First-principles data

According to PET-OMat-S (machine-learned potential), barium yttrium manganese oxide (BaY2MnO5) (space group #71) (uniaxial strain ε = +0.8% along [100]) has a strain energy of 0.504 meV/atom and a uniaxial normal stress (compression negative) of 1.323 GPa.